Calculated properties

| crystal | system | method | remark | result |
|---|---|---|---|---|
| amorphous form of InGaZnO4 | In atom (neighbours O at 2.08, 2.08, 2.09, 2.12 and 2.28 Å; nearest metal Ga at 3.00 Å; 2.53 Å from the defect) at an O vacancy holding two H (charge +1; as two H on metals; the missing O was bonded to 3 In and 1 Zn; nearest metals Zn at 1.7 Å, In at 2.3 Å, In at 2.3 Å, In at 2.5 Å and Zn at 3.0 Å) | r²SCAN | a learned potential made the glass; the structure isn't a minimum in HSE06; this form is never the stable one in HSE06 | s-orbital spin population in the atom's PAW sphere -0.001 electrons; p-projected spin density integrated over the atomic PAW sphere 0.000 electrons; local d spin magnetization in the PAW sphere 0.001 electrons |
| O vacancy near an interface of the HfO2/SiO2/Si(110) stack | 0.6 Å into the amorphous SiO2 from interface 2, the first interface of SiO2 with HfO2, at a site bonded to 2 Hf + 1 Si | HSE06 | one site in one model; a metastable level; not converged with the cell's size; this method missed its lab check; includes rebonding | total mass-weighted displacement, +1/0 16.6 amu^½ Å |